Computed values

We ran harmonic transition-state theory on RPBE//rev-vdW-DF2 on SiF* + * → F* + Si* on Ru(0001), with * a surface site and found that its log10 of the rate constant of the forward reaction in s⁻¹ at 200 °C is -6.7, its log10 of the rate constant of the forward reaction in s⁻¹ at 300 °C is -3.2, its log10 of the rate constant of the forward reaction in s⁻¹ at 400 °C is -0.8 and its log₁₀(k_−1/s⁻¹), reverse step, per site with θ = 1 for each reacting adsorbate, T = 300 °C is 9.4.

When the elementary step cyclo[CH(O)CHCHCHCH]* → cyclo[CCHCH(O)CHCH]* + H* on the Mo(321) surface is calculated with harmonic transition-state theory on RPBE//rev-vdW-DF2, the log10 of the rate constant of the forward reaction in s⁻¹ at 200 °C is 3.8, the log10 of the rate constant of the forward reaction in s⁻¹ at 300 °C is 5.5, the log10 of the rate constant of the forward reaction in s⁻¹ at 400 °C is 6.6 and the log₁₀(k_−1/s⁻¹), reverse step, per site with θ = 1 for each reacting adsorbate, T = 300 °C is 5.9.

We ran harmonic transition-state theory on r2SCAN+rVV10//rev-vdW-DF2 on the reaction SiHN(CH3)2* → N(CH3)2* + SiH* on Si-terminated tetragonal MoSi2(112) (remark: the same calculation in rev-vdW-DF2 missed its lab check on barriers; the surface itself rearranges) and found that its log10 of the rate constant of the forward reaction in s⁻¹ at 200 °C is 12.1, its log10 of the rate constant of the forward reaction in s⁻¹ at 300 °C is 12.3, its log10 of the rate constant of the forward reaction in s⁻¹ at 400 °C is 12.4 and its log₁₀(k_−1/s⁻¹), reverse step, per site with θ = 1 for each reacting adsorbate, T = 300 °C is 10.8.

When PO* + * → O* + P* on Ir(111), with * a surface site is calculated with harmonic transition-state theory on optB88-vdW//rev-vdW-DF2 (remark: the same calculation in rev-vdW-DF2 missed its lab check on barriers), the log10 of the rate constant of the forward reaction in s⁻¹ at 200 °C is -2.7, the log10 of the rate constant of the forward reaction in s⁻¹ at 300 °C is 0.0, the log10 of the rate constant of the forward reaction in s⁻¹ at 400 °C is 1.9 and the log₁₀(k_−1/s⁻¹), reverse step, per site with θ = 1 for each reacting adsorbate, T = 300 °C is 3.0.